Computed values

PET-MAD-S 1.6+D3(BJ) (machine-learned potential) gives Mg2Cd2SSe3 (P3m1) (-1% biaxial strain in the (11-20) plane) an average volume per atom of 26.0 Å³ per atom.